Simulation summary

formula	case	functional	remark	principal ²⁷Al hyperfine value (smallest in size) [MHz]	principal ²⁷Al hyperfine value (middle in size) [MHz]	principal ²⁷Al hyperfine value (largest in size) [MHz]
wurtzite AlN	N-site S, charge 0, spin 1/2, about Cs symmetry, nucleus: Al with 4 N at 1.86 to 1.90 Å, 4.99 Å from the atom with the most spin, mean of 2 alike	HSE06	the isotropic part lacks core polarization	37.4	37.5	41.9